DFT results

Formula  System  Method  N–Cu bond length at the defect [Å]
ZnO  complex formed by copper at the zinc position and nitrogen at the oxygen position (CuZn–NO), trigonal C_3v center, charge q = -1  RPBE at r2SCAN's lattice  1.884